DFT (LDA) gives the (110) B2 Fe3 Ni1 surface (Fmm2) (5.3 Å film) a magnetic moment of 0.93 μB/atom.
DFT-r2SCAN gives the (010) Co1 Mn1 P1 surface (Pnma) (3.4 Å film) a magnetic moment of 1.60 μB/atom.
DFT-PBE predicts that the (10-10) surface of Fe2Si (P-3m1) (13.6 Å film) has a magnetic moment of 0.94 μB/atom.
DFT (LDA) predicts that a (110)-oriented film of Nb1 Rh1 (about 8 Å thick, with Co for the outermost Rh) has a magnetic moment of 0.00 μB/atom.